{"compound": "Cs₂InCl₅", "space_group": "I4mm, #107", "system": "neutral Cl-site vacancy (V_Cl) (1-fold site), 32-atom cell, from the pure elements", "method": "PET-OMat-S (machine-learned potential)", "defect formation enthalpy ΔH_f [eV]": 2.79}
{"compound": "CdZn₂O₃", "space_group": "Cc, #9", "system": "neutral O-site vacancy (V_O) (site 2 of 3), 36-atom cell, from the pure elements", "method": "DFT-PBEsol", "defect formation enthalpy ΔH_f [eV]": 3.28}
{"compound": "Pd3NiSn6", "space_group": "P21/c", "system": "neutral Sn vacancy (next to 1 Ni, 4 Pd and 4 Sn), 40-atom cell, from the pure elements", "method": "DFT-PBEsol", "defect formation enthalpy ΔH_f [eV]": 1.49}
{"compound": "Ti₄Nb₄Si₅Ge₃", "space_group": "Pm, #6", "system": "neutral Ge-site vacancy (V_Ge) (site 2 of 3), 32-atom cell, from the pure elements", "method": "DFT-PBEsol", "defect formation enthalpy ΔH_f [eV]": 2.34}